Calculated properties

1. MoCr5 (space group C2/m): r²SCAN mean density of states in a window of roughly ±0.2 eV centred on E_F 0.632 states/eV per atom
2. wurtzite AlP, +1.6% biaxial strain in the (0001) plane, other dimensions held: GFN1-xTB (tight binding) E_strained − E_unstrained 5.561 meV/atom, mean in-plane stress (negative in compression) 2.483 GPa
3. orthorhombic Ti2VMoN2 (space group Imm2, no. 44), -3% uniaxial strain along [001]: r2SCAN+rVV10 calculated band gap 0.0 eV
4. tetragonal ordered Si1.5Ge0.5C (space group I-4m2, no. 119): HSE calculated band gap 0.0 eV
5. tetragonal HfMo2VC4 (space group I4/mmm, no. 139), on the lattice of HfNb2VC4: r2SCAN+D3(BJ)-ATM+SOC mean density of states in a window of roughly ±0.2 eV centred on E_F 0.560 states/eV per atom
6. hexagonal InBiO2 (space group P63/mmc, no. 194), -2.4% biaxial strain in the (11-20) plane: GGA-PBEsol (remark: without LO-TO splitting) highest phonon wavenumber at q = 0 (without LO–TO splitting) 540 cm⁻¹
7. tetragonal AlB2N2P (space group I-4m2, no. 119), +3% uniaxial strain along [110]: GGA-PBEsol calculated band gap 0.8 eV
8. hexagonal YIrP (space group P-62m, no. 189): MS-PBEl mean density of states in a window of roughly ±0.2 eV centred on E_F 0.440 states/eV per atom